DFT results

We ran PBEsol on CuCr5Se8 (F-43m) ((001) biaxial strain, ε = -1.2%) and found that its net spin moment is 1.07 Bohr magnetons per atom.
When O (P41212) (under an applied pressure of 4 GPa) is calculated with LC-ωPBE, the net spin moment is 1.00 Bohr magnetons per atom.
When Sr4CdS5 (I4/m) is calculated with r2SCAN, the CBM effective mass is 0.41 mₑ.
When CrAuSe4 (P2/m) (parallel spin configuration) is calculated with PBEsol, the volume is 21.2 Å3/atom.
We ran r2SCAN on CdPt5Pd2 (I4/mmm) (+3.6% shear strain between [001] and [100]) and found that its density of states within about 0.2 eV of the Fermi energy is 1.092 states/eV per atom and its τ is 2.743 GPa.
We ran r2SCAN on AsNO (Cc) and found that its Debye temperature (elastic) is 364.7 K.
When Mg4Ge3Se5Te2 (R3m) (-2% biaxial strain in the (0001) plane) is calculated with PBEsol, the volume is 21.8 Å3/atom.
When NbWGe (P4/nmm) (in the ZrWGe lattice) is calculated with r2SCAN, the ⟨dNN⟩ is 2.721 Å and the average distance from the Nb site to its 5 nearest neighbors is 2.747 Å.
When Co7Sn (Fm-3m) is calculated with BEEF-vdW, the density of states within about 0.2 eV of the Fermi energy is 1.329 states/eV per atom, the electron spin polarization in an energy window around EF is -72.53 % and the maximum site-projected spin moment is 1.801 μB.
When TaRuP (Pnma) is calculated with LAK, the density of states within about 0.4 eV of the Fermi energy is 0.278 states/eV per atom.
When Mg3Pd4Ga2 (P-3m1) (+2.4% biaxial strain in the (0001) plane, other dimensions held) is calculated with r2SCAN+SOC, the mean in-plane stress (negative in compression) is 5.884 GPa.
We ran LAK on ordered YSc0.5In0.5N2 (C2) (remark: doubtful: it includes the strain energy of another functional's geometry) and found that its formation enthalpy is -1.41 eV per atom.
We ran HSE12s on AgZn5 (P4/mmm) and found that its volume is 15.6 Å3/atom.
When CaLa2ZrO6 (R-3) is calculated with PBEsol, the hole effective mass (harmonic mean over directions) is 1.948 mₑ and the median optical transition energy E_med is 7.984 eV.
When VNiCl4I2 (C2/m) is calculated with r2SCAN+rVV10, the volume is 26.7 Å3/atom.
When Mn2Ni3 (I4/mmm) is calculated with r2SCAN (remark: not the ground state), the net spin moment is 1.99 Bohr magnetons per atom.
When KAg3ZrSe2S2 (Cmm2) ((001) biaxial strain, ε = +1%) is calculated with r2SCAN, the volume is 28.3 Å3/atom.
When ordered In0.6Al0.4P0.8As0.2 (Imm2) is calculated with HSE06 (remark: doubtful: it includes the strain energy of another functional's geometry), the formation enthalpy is -0.46 eV per atom.
We ran PBEsol on Cu2GeSe3 (Cc) (uniaxially strained by -0.5% along [100]) and found that its maximum distance from Se to its first-shell neighbors is 2.506 Å and its ⟨ε⊥⟩ is 0.153 %.
We ran GLLB-SC on fcc Ar (Fm-3m) and found that its CBM effective mass is 0.65 mₑ. In experiments on it, the electron mass is 0.5 m_e (solid, from Wannier series of Xe impurity, impurity exciton spectra).
We ran PBEsol on TaPd4Au3 (I4/mmm) and found that its density of states within about 0.4 eV of the Fermi energy is 0.474 states/eV per atom.
We ran HSE06 on TiAg (P4/mmm) and found that its density of states within about 0.4 eV of the Fermi energy is 0.956 states/eV per atom.
When YSn3N4 (P63/mmc) is calculated with HSE06, the density of states within about 0.4 eV of the Fermi energy is 0.066 states/eV per atom.
When Hf4BP3 (Pm-3m) is calculated with SevenNet-0 (machine-learned potential), the G_VRH is 49.03 GPa, the VRH Young's modulus is 131.1 GPa, the elastic tensor component C11 is 266.7 GPa, the elastic tensor component C12 is 67.70 GPa, the elastic tensor component C44 is 29.22 GPa and the Poisson's ratio (Voigt–Reuss–Hill average) is 0.337.